First-principles data

gaseous AlCl(NHtBu), name: (tert-butylamido)chloroaluminium by G0W0@ωB97X-D3(BJ)//ωB97X-D3(BJ) (remark: not checked against measurements) => binding energy of occupied level 13, counted from the highest, with levels of like energy grouped 15.6 eV, binding energy of occupied level 14, counted from the highest, with levels of like energy grouped 15.9 eV, binding energy of occupied level 15, counted from the highest, with levels of like energy grouped 16.3 eV, binding energy of occupied level 16, counted from the highest, with levels of like energy grouped 18.6 eV, binding energy of occupied level 17, counted from the highest, with levels of like energy grouped 22.6 eV, binding energy of occupied level 18, counted from the highest, with levels of like energy grouped 24.2 eV
alpha-Al2O3 [R-3c], interstitial Ta, charge -1, spin 1, about C1 symmetry, nucleus: O with 4 Al at 1.82 to 2.14 Å, 3.23 Å from the atom with the most spin by PBEsol on HSE06 geometries (remark: this charge is never the stable one; the ground state is unsure) => a_iso(¹⁷O) -22.4 MHz, anisotropic part b of the ¹⁷O hyperfine interaction (A∥ = a_iso + 2b) -2.37 MHz, eQV_zz/h at the ¹⁷O nucleus 2.29 MHz, Voronoi spin population of the atom 0.052 electrons
α-cristobalite SiO2(101) with 4.9 single silanols per nm², W atom (in C2H5Cl3W; bonded to C and 3 Cl, and to O of the surface) of the adsorbed product of the step O-WCl4* + BEt3 → O-WEtCl3* + BEt2Cl (earlier: WCl5 binds at O-H and loses Cl as HCl), coverage 0.61 per nm² by r2SCAN ΔSCF on r2SCAN+rVV10 geometries (remark: not checked against measurements; the product may have lower forms; about the mean of a spin-split line; less sure for a transition metal in a compound) => ΔBE(W 4f7/2) vs. gas-phase WF6 (reference W bonded to 6 F) -5.14 eV, initial-state W 4f7/2 chemical shift referenced to W bonded to 6 F atoms in the free WF6 molecule -3.26 eV, screening contribution to the W 4f7/2 binding energy shift with respect to W bound to 6 F atoms in gaseous WF6 -1.88 eV
β-Si3N4(0001) bearing 6.0 NH2 groups and 6.0 NH groups per nm², reaction N-H* + HfCl4 → N-HfCl3* + HCl (first ligand exchange), periodic surface cell, 1.50 nm² by RPBE//r2SCAN+rVV10 (remark: r2SCAN+rVV10 missed its lab check on barriers; a higher saddle may lie on the way; a lower path may exist) => E_a,fwd, largest local-minimum-to-saddle rise 1.26 eV
hydroxylated m-HfO2(-111) with terminal and bridging OH coverages of 2.3 and 2.3 nm⁻², Ga atom (in C2H6GaO; bonded to O and C, and to 2 O of the surface) of the adsorbed product of the step O-GaEt2* + H2O → O-GaEt(OH)* + C2H6 (earlier: GaEt3 binds at O-H and loses Et as C2H6), surface coverage 0.76 nm⁻² by HSE06 ΔSCF on r2SCAN+rVV10 geometries (remark: its lab check passed, but had no case like this; its calibration, in a metal, may not carry over; the product may have lower forms) => Ga 2p3/2 core ionization energy (relative to the vacuum level of the surface with no adsorbate, calibrated using one experimental peak) 1122.78 eV
single Mo adatom on the Al(111) surface alloy with 25 at.% Zn in the outermost layer by r2SCAN+rVV10 (remark: a lower site may have been missed; the adatom is metastable, as it's lower once it enters or rearranges the surface; the adatom is partly embedded, or the surface buckles under it; functionals disagree on its spin; the added element's arrangement is assumed) => d(ad–Zn), shortest, most stable site 2.47 Å, height above the topmost atom of the clean surface at the most stable adsorption site 1.01 Å, adatom spin moment magnitude (Hirshfeld) at the preferred adsorption site 1.45 μB
gallium zinc oxide (amorphous, 5 Ga per 1 Zn), Ga atom (bonded to 5 O; 2.38 Å from the defect) at interstitial H (charge +1; as a hydroxyl; nearest metals Ga at 2.4 Å, Ga at 2.4 Å, Ga at 2.6 Å, Zn at 2.7 Å and Zn at 3.1 Å) by HSE06 on r2SCAN geometries (remark: such values missed their lab check; a learned potential made the glass) => ⁷¹Ga quadrupolar coupling constant C_Q 13.1 MHz
4H-SiC(0001) with one OH on every top-layer Si atom, ordered monolayer of the silanetriol C11H24O3Si (O-H* + R-Si(OH)3 → O-Si(OH)2R* + H2O, R = undec-10-enyl) by rev-vdW-DF2 (remark: this kind of calculation missed its lab check; on the hexagonally stacked one of this polytype's two terraces; the silanes aren't cross-linked) => surface coverage that minimizes the energy per molecule (out of 3.49, 4.07 and 4.88) 3.49 molecules/nm²
c-BN, Cu replacing B, charge 0, spin 1, about C2v symmetry, nucleus: B with 4 N at 1.54 to 1.57 Å, 2.59 Å from the atom with the most spin, mean of 2 alike by r2SCAN on HSE06 geometries (remark: in a test radical the isotropic part was over 25% off the all-electron value) => a_iso(¹¹B) -5.41 MHz, A_dip(¹¹B) (A∥ = A_iso + 2A_dip) 1.08 MHz
gaseous W(CO)2(PH3), name: dicarbonyl(phosphine)tungsten by G0W0@ωB97X-D3(BJ)//ωB97X-D3(BJ) (remark: not checked against measurements) => binding energy of occupied level 13, counted from the highest, with levels of like energy grouped 17.5 eV, binding energy of occupied level 14, counted from the highest, with levels of like energy grouped 21.3 eV, binding energy of occupied level 15, counted from the highest, with levels of like energy grouped 32.4 eV
wurtzite AlN [P63mc, hexagonal], Mg replacing Al neighboring Mg replacing Al, charge +1, spin 3/2, about C1 symmetry, nucleus: N with 2 Al at 1.87 to 1.88 Å and 2 Mg at 2.05 to 2.09 Å, with the most spin by r2SCAN on HSE06 geometries => ¹⁴N quadrupole coupling constant e²qQ/h 4.61 MHz, Voronoi spin population of the atom 0.615 electrons
a shorted capacitor of wurtzite Al0.75Y0.25N (0001) between Zr-ended ZrB2(0001) electrodes, 8 cation planes thick, ordered alloy with zigzag chains of the rarer cation, AlB2-type ZrB2 strained to fit the film, abrupt single-domain model by r2SCAN+rVV10 (remark: this method missed its lab check; the electrode is strained by up to 5.6%; carriers spilled into the film in r2SCAN+rVV10, so barriers and fields reflect a pinned band edge, not the interface; includes any change in the interface's bonding) => electron barrier with polarization pointing away from the electrode minus that with it pointing toward the electrode -2.27 eV, effective screening length -0.078 Å
the gas-phase dissociative electron attachment e⁻ + Ge(NHMe)(NEtMe) → Ge(NEtMe)⁻ + NHMe by CCSD(T)//ωB97X-D3(BJ) (remark: not checked against measurements; a ground state's spin is unsure) => thermodynamic threshold energy at 0 K 3.00 eV
β-Ga2O3 [C2/m, monoclinic], Fe replacing Ga neighboring Hf replacing Ga, most favourable atomic arrangement for each defect charge by r2SCAN meta-GGA (remark: the supercell may bias an open shell's anisotropy; not checked against measurements) => slope of the defect formation energy versus biaxial strain in the (001) plane (tensile positive) for charge state 0 -159 meV/%, strain derivative of the defect formation energy under uniaxial tension along [100], charge state 0 -39 meV/%
dissociation of adsorbed HCHO into adsorbed HCO and H on F-precovered Mo(110) (10.7 F atoms per nm²), cell cross-section 1.12 nm^2 by r2SCAN+rVV10//rev-vdW-DF2 (remark: the same calculation in rev-vdW-DF2 missed its lab check on clean surfaces' barriers; the layer rearranges into a higher form than its reference, and a lower one may exist; the layer has a lower arrangement that the search missed) => activation barrier relative to the adsorbed reactant 0.45 eV, E_TS − E(separately adsorbed products) 0.98 eV
abstraction reaction Al(CH3)3 + F → Al(CH2)(CH3)2 + HF in the gas phase by r2SCAN-D4//ωB97X-D3(BJ) => ΔH of reaction at 298 K -161.2 kJ mol⁻¹
Si(100)-(2×1):H (one H per dimer atom), reaction Si-H* + ZrI4 → Si-ZrI3* + HI (ligand exchange on a hydrogen-ended surface), slab area 1.18 nm² per cell by RPBE//r2SCAN+rVV10 (remark: not checked against measurements) => activation energy E_a measured from the adsorbed state 2.12 eV, E(TS) − E(separated reactants) 2.47 eV, reverse energy barrier from the product state before desorption 0.09 eV, overall barrier E_b (biggest climb from any state to a downstream state, up to and including desorption) 2.47 eV
IrSi [Pnma], MnP-type structure, axes b < a < c, in shear on (100) along [010], other stresses relaxed by DFT (PBEsol) (remark: the same calculation in r2SCAN missed its lab check) => ideal shear strength (first maximum of the true stress) 11.2 GPa
4H-SiC (space group P6₃mc) in which Cd replaces 6.25% of the C atoms (3.0×10²¹ cm⁻³), charge-neutral periodic doping, hexagonal site bonded to 4 silicon atoms, cell fixed to the undoped r2SCAN lattice, dopant site symmetry 3m, no spin-orbit interaction by TASK on r2SCAN geometries (remark: not checked against measurements; the structure may be peculiar to so small a cell; another form is close in energy, and other methods may prefer it; one dopant per cell can't show mixed charge states) => free carriers per dopant in the host bands 0.00
AlN, layered hexagonal, buckling suppressed by constraint, cation-site dopants Mg (25%) and Ta (12.5%), epitaxially strained to the (0001) plane of the wurtzite phase at -3% biaxial strain, single Al30Mg12Ta6N48 SQS by HSE06 on r2SCAN+rVV10 geometries (remark: this method missed its lab check) => computed bandgap energy (counting any defect levels) 1.68 eV
ZrO2:(Sc,H) in the polar Pca2₁ phase, 3.12% cation-site Sc and 1.56% anion-site H, zero stress, one Zr31ScO63H special quasirandom structure (SQS) by DFT-LDA => direction-averaged clamped-strain static permittivity 24.2, static dielectric tensor component ε_11 at fixed strain, with 1 along the long axis a 21.0, constant-strain static dielectric constant, b-axis component 26.2, low-frequency dielectric constant along [001], the polar axis, at constant strain 25.6
low-density a-InGaZnO4 model with ρ = 4.75 g·cm⁻³, O atom (bonded to 1 In and 3 Zn; to 1 In and 2 Zn without the defect; 3.37 Å from the defect) at two interstitial H from a split H2 (charge 0; as one H on metal and a hydroxyl; the metals nearest to either H are Zn at 1.9 Å, In at 1.9 Å, Ga at 2.4 Å, In at 2.5 Å and Zn at 3.2 Å) by r2SCAN meta-GGA (remark: such values missed their lab check; a learned potential made the glass) => oxygen-17 quadrupolar coupling C_Q -1.03 MHz, electric field gradient asymmetry parameter 0.54
As-substituted Si3Ge (P-4m2, 0.521% of Si atoms replaced, dopant density 1.9×10²⁰ cm⁻³), ordered (non-random) alloy, ordered array of neutral dopants, site adjacent to 2 Si and 2 Ge atoms, undoped-host r2SCAN cell, site point group C2v, SOC off by LAK on r2SCAN geometries (remark: not checked against measurements; another form is close in energy, and other methods may prefer it) => Fermi energy referenced to the CBM (RBA, dopant-free host, same electron density) 0.202 eV, density of states at E_F with the host bands unperturbed and E_F shifted to give the same electron concentration 2.4e+21 per eV per cm³
wurtzite GaN [P63mc, hexagonal], As replacing N neighboring Ca replacing Ga, charge 0, spin 1/2, about C3v symmetry, nucleus: N with 4 Ga at 1.94 to 1.97 Å, 3.18 Å from the atom with the most spin, mean of 3 alike by PBEsol on HSE06 geometries => isotropic hyperfine parameter A_iso of ¹⁴N 6.35 MHz, ¹⁴N anisotropic hyperfine constant b (A∥ = a + 2b) 3.14 MHz, ¹⁴N quadrupole coupling constant e²qQ/h 0.49 MHz, Voronoi spin population of the atom 0.062 electrons